DFT results

- c-boron nitride, Ni_i defect: DFT-HSE06 (remark: a lower state may be missing; this method missed its lab check on levels) zero-phonon line energy E_ZPL for capture of an electron by the defect with charge +1 3.87 eV, E_rel (e⁻ capture at q = +1) 1.24 eV, mean phonon energy of the q → q − 1 electron-capture transition with q = +1 87 meV, S (Huang–Rhys, lower bound) for e⁻ capture at q = +1 14.3, classical barrier for nonradiative electron capture in the +1 charge state 1.40 eV, luminescence peak if a centre of charge +1 captures an electron radiatively 2.63 eV
- ZnInGaO4 (IGZO) (R3m, #160), Ba_Ga defect: DD-RSH-CAM (remark: a lower state may be missing; this method missed its lab check on levels) zero-phonon line energy E_ZPL for capture of an electron by the defect with charge 0 1.93 eV, E_rel (e⁻ capture at q = 0) 1.13 eV, mean phonon energy of the q → q − 1 electron-capture transition with q = 0 44 meV, S (Huang–Rhys, lower bound) for e⁻ capture at q = 0 25.4, classical barrier for nonradiative electron capture in the 0 charge state 0.14 eV, luminescence peak if a centre of charge 0 captures an electron radiatively 0.81 eV